According to r²SCAN, a Zn atom occupying a Ti lattice site (Zn_Ti) in tetragonal lead(II) titanate has a closest zinc–oxygen distance, charge state -1 of 1.96 Å and a displacement of Zn from the lattice site in charge state -1 of 0.11 Å.

According to HSE06, a Zn atom occupying a Ta lattice site (Zn_Ta) in ferroelectric lithium metatantalate (R3c, #161) (remark: this charge state isn't settled) has a closest zinc–oxygen distance, charge state +3 of 1.86 Å, a displacement of Zn from the lattice site in charge state +3 of 1.75 Å, a closest zinc–oxygen distance, charge state +2 of 1.84 Å, a displacement of Zn from the lattice site in charge state +2 of 1.06 Å, a closest zinc–oxygen distance, charge state -3 of 2.01 Å and a displacement of Zn from the lattice site in charge state -3 of 0.03 Å.

At the HSE06 level, interstitial Zn in monoclinic ZrO2 (P21/c) shows a closest zinc–oxygen distance, charge state +2 of 1.92 Å and a closest zinc–oxygen distance, charge state 0 of 1.92 Å.

According to r²SCAN, interstitial Zn in HfZrO4 (P21) (an ordered alloy) has a closest zinc–oxygen distance, charge state 0 of 1.99 Å.

According to DD-RSH-CAM, a Zn atom occupying a Zr lattice site (Zn_Zr) in ordered PbZr0.5Ti0.5O3 (R3m, #160) has a closest zinc–oxygen distance, charge state 0 of 1.99 Å, a displacement of Zn from the lattice site in charge state 0 of 0.22 Å, a closest zinc–oxygen distance, charge state -2 of 1.99 Å and a displacement of Zn from the lattice site in charge state -2 of 0.19 Å.

At the HSE06 level, interstitial Zn in wurtzite BeO (P63mc) shows a closest zinc–oxygen distance, charge state -2 of 1.90 Å, a closest zinc–oxygen distance, charge state -3 of 1.93 Å and a closest zinc–oxygen distance, charge state -4 of 1.94 Å.

According to r²SCAN, a Zn atom occupying a Ta lattice site (Zn_Ta) in B-ditantalum pentoxide (remark: this charge state isn't settled) has a closest zinc–oxygen distance, charge state +3 of 1.83 Å and a displacement of Zn from the lattice site in charge state +3 of 1.47 Å.

According to HSE06, a Zn atom occupying a Nb lattice site (Zn_Nb) in rhombohedral lithium metaniobate (R3c, #161) (remark: this charge state isn't settled) has a closest zinc–oxygen distance, charge state -5 of 1.99 Å and a displacement of Zn from the lattice site in charge state -5 of 0.02 Å.